GGA-PBE run on rock-salt ZrC (Fm-3m), (001) surface, 18.8 Å film finished: mean nearest-neighbour (NN) spacing = 2.312 Å, distance between the top and bottom atomic planes of the slab = 16.45 Å, minimum interatomic distance = 2.239 Å
PET-OMAD-S (machine-learned potential) run on tetragonal TiHfCN (P4/mmm, #123), V_Ti^{0} defect, 32-atom cell, μi = μi(pure element) finished: formation energy E_f = 4.8 eV
r²SCAN run on orthorhombic TaNbCN (Pmm2, #25), V_N^{0} defect, 32-atom cell, μi = μi(pure element) finished: formation energy E_f = 3.7 eV
r²SCAN run on tetragonal ordered InP0.2As0.8 (I-4m2, #119) (remark: doubtful: the gap is so narrow that the bands may be inverted) finished: average electron effective mass = 0.02 m_e
GGA-PBEsol run on InCu3O2 (R-3m), Cd substituting for In, 1 in 4 finished: a-axis lattice constant = 5.724 Å, unit-cell parameter c = 9.718 Å, average distance from the impurity site to the 2 nearest atoms = 2.413 Å, change in average atomic volume = -0.818 %
GGA-PBE run on orthorhombic Cr2MoO9 (Cmmm, #65) finished: volume per atom = 14 A^3/atom
HSE06@PBE run on chalcopyrite Ga0.5Al0.5P (1 1 0) surface, t_film = 9.6 Å finished: CBM depth below vacuum = 4.3 eV
HSE03 run on Fe2PCl, 2D slab (remark: doubtful: differences from other cells or methods may come from unequal k-meshes, smearings or other settings) finished: largest atomic spin magnetic moment = 2.976 μ_B